Formula  System  Method  Remark  Zero-point energy contribution to the sublimation enthalpy [kJ mol⁻¹]
sublimation 1/4 Mg4(OiPr)4(Me)4(s) → MgC4H10O(g)  molecular crystal, space group P2/c, 2 formula units per primitive cell  rev-vdW-DF2  this method missed its lab check on differences between like compounds  -5.9
sublimation 2 Ho(O2CtBu)3(s) → Ho2C30H54O12(g)  chain structure, space group P63/m, an ordered model of a disordered crystal  rev-vdW-DF2  this method missed its lab check on differences between like compounds; the volume may be wrong, to judge by measurements  -5.7